(111)-oriented Ba2CaH6 surface [Fm-3m, #225]
functional: r2SCAN
ionization potential: 4.5 eV

(100)-oriented Sc2Ga4O9 surface [C2/m, #12]
functional: r2SCAN
ionization potential: 7.2 eV